DFT results

tetragonal InNi₃Te₂ (space group No. 139)
functional: r²SCAN
mean Bader charge on nickel atoms: -0.04 e
mean Bader charge on indium atoms: 0.49 e
mean Bader charge on tellurium atoms: -0.19 e

hexagonal NbNiSn (space group No. 194)
functional: r²SCAN
ratio of absorption cross-section to particle volume for a small sphere suspended in water at wavelengths of 400 to 700 nm: 13 μm²/μm³
ratio of absorption cross-section to particle volume for a small sphere suspended in water at wavelengths of 700 to 1350 nm: 5.5 μm²/μm³